Calculated properties

HfTaNbC3 (P3m1), B substituting for C (site 5 of 6), 1 in 24 by HSE06 hybrid DFT (remark: doubtful: this method may have relaxed the cell to another structure than the given one) -> DOS near EF (about ±0.4 eV) 0.263 states/eV per atom